First-principles data

At the r²SCAN level, orthorhombic V$_{3}$GeN [Cmcm] shows a states at the Fermi level per eV per atom of its element (V 3d) of 1.11, a states at the Fermi level per eV per atom of its element (Ge 4s) of 0.014, a states at the Fermi level per eV per atom of its element (Ge 4p) of 0.12 and a states at the Fermi level per eV per atom of its element (N 2p) of 0.087.
According to r²SCAN, Rh2AgZn9 [P4/mmm] has a states at the Fermi level per eV per atom of its element (Rh 4d) of 0.48, a states at the Fermi level per eV per atom of its element (Ag 4d) of 0.029 and a states at the Fermi level per eV per atom of its element (Zn 3d) of 0.008.
According to r²SCAN, rhombohedral Fe$_{3}$GaAl [R$\bar{3}$m] has a states at the Fermi level per eV per atom of its element (Fe 3d) of 0.54, a states at the Fermi level per eV per atom of its element (Ga 4s) of 0.035, a states at the Fermi level per eV per atom of its element (Ga 4p) of 0.30 and a states at the Fermi level per eV per atom of its element (Al 3p) of 0.20.
According to r²SCAN, monoclinic Ba$_{3}$PtAg$_{2}$ [P2/m] has a states at the Fermi level per eV per atom of its element (Ba 5d) of 0.79, a states at the Fermi level per eV per atom of its element (Pt 5d) of 0.072 and a states at the Fermi level per eV per atom of its element (Ag 4d) of 0.023.
At the r²SCAN level, Mg8IrAg2 [C2/m] shows a states at the Fermi level per eV per atom of its element (Ir 5d) of 0.44 and a states at the Fermi level per eV per atom of its element (Ag 4d) of 0.022.
According to r²SCAN, monoclinic Ba$_{2}$Al$_{2}$Ge$_{3}$ [C2/m] has a states at the Fermi level per eV per atom of its element (Ba 5d) of 0.25, a states at the Fermi level per eV per atom of its element (Al 3p) of 0.097, a states at the Fermi level per eV per atom of its element (Ge 4s) of 0.010 and a states at the Fermi level per eV per atom of its element (Ge 4p) of 0.61.
At the r²SCAN level, orthorhombic Pd$_{5}$ZnAl$_{2}$ [Pbam] shows a states at the Fermi level per eV per atom of its element (Pd 4d) of 0.12, a states at the Fermi level per eV per atom of its element (Zn 3d) of 0.005 and a states at the Fermi level per eV per atom of its element (Al 3p) of 0.27.
According to r²SCAN, triclinic CuAuZn$_{6}$ [P$\bar{1}$] has a states at the Fermi level per eV per atom of its element (Cu 3d) of 0.055, a states at the Fermi level per eV per atom of its element (Au 5d) of 0.058 and a states at the Fermi level per eV per atom of its element (Zn 3d) of 0.006.
According to r2SCAN+U, orthorhombic FeRu$_{3}$O$_{6}$ [Cmmm] has a states at the Fermi level per eV per atom of its element (Fe 3d) of 0.010, a states at the Fermi level per eV per atom of its element (Ru 4d) of 0.92 and a states at the Fermi level per eV per atom of its element (O 2p) of 0.097.
According to r²SCAN, hexagonal La$_{5}$Sn$_{3}$Cl [P6$_{3}$/mcm] has a states at the Fermi level per eV per atom of its element (La 5d) of 0.60, a states at the Fermi level per eV per atom of its element (La 4f) of 0.054, a states at the Fermi level per eV per atom of its element (Sn 5s) of 0.003, a states at the Fermi level per eV per atom of its element (Sn 5p) of 0.10 and a states at the Fermi level per eV per atom of its element (Cl 3p) of 0.013.
According to r²SCAN, CaRuAl11 [C2/m] has a states at the Fermi level per eV per atom of its element (Ca 3d) of 0.27, a states at the Fermi level per eV per atom of its element (Ru 4d) of 0.55 and a states at the Fermi level per eV per atom of its element (Al 3p) of 0.23.
At the r²SCAN level, tetragonal TiGaSb [P4/nmm] shows a states at the Fermi level per eV per atom of its element (Ti 3d) of 1.39, a states at the Fermi level per eV per atom of its element (Ga 4s) of 0.030, a states at the Fermi level per eV per atom of its element (Ga 4p) of 0.40, a states at the Fermi level per eV per atom of its element (Sb 5s) of 0.011 and a states at the Fermi level per eV per atom of its element (Sb 5p) of 0.23.